Task: estimate the HSE06 result for cubic NiBaO3 (Pm-3m) (remark: doubtful).
Answer: ΔHf -1.4 eV per atom

Task: estimate the PBEsol result for Sr3Ir (P6322).
Answer: ΔHf -0.1 eV per atom